DFT results

Compound; Space group; Case; Theory; Remark; Result; experiment
tetragonal MnFeAl2Sn2(001); P-4m2, tetragonal; 17.9-Å-thick slab; PBEsol; -; specific surface energy 1.01 J/m^2; -
tetragonal Ba2IrO4(001); I4/mmm, tetragonal; 13.1-Å-thick slab; PET-OMAD-S (machine-learned potential); -; specific surface energy 0.44 J/m^2; -
Zr3HfCr2N6; P-62m; -; MACE-MPA-0 (machine-learned potential); -; "Voigt–Reuss–Hill shear modulus 91.10 GPa; E_VRH 234.2 GPa; Γ-point frequency of the computational cell's topmost phonon branch 602.3 cm-1; ΔH_mix relative to ZrHfN2 (P-6m2) and ZrCrN2 (P-6m2) -8.396 meV/atom; Poisson's ratio (Voigt–Reuss–Hill average) 0.286; longitudinal sound velocity vl (polycrystalline) 6.140 km s⁻¹"; -
trigonal bismuth tellurium iodide; P3m1, trigonal; sheet, 1 layer thick; revPBE+D3(BJ); -; cleavage energy Ecl 0.45 J/m^2; -
rhombohedral TiTaCN; R3m, rhombohedral; Nb-for-Ta substitution (NbTa), substituted fraction x = 1/7; r²SCAN+D3(BJ)-ATM; -; substitution energy 0.05 eV; -
rhombohedral Zn2STe; R3m, rhombohedral; Se-for-S substitution (SeS), substituted fraction x = 1/7; PBE; -; "calculated largest gap near EF 0.346 eV; calculated E_LUMO − E_HOMO 0.346 eV"; undoped ZnS0.5Te0.5 (alloy): band gap = 2.36 eV
layered perovskite dipotassium nickel tetrafluoride; -; neutral Ni vacancy (VNi), supercell size: 28 atoms, reference: pure elements; PBE; doubtful; defect formation energy 2.49 eV; -
tetragonal YSc3InN5(110); I4mm, tetragonal; 4.6-Å-thick slab; PBEsol; -; electron affinity (EA) 2.47 eV; -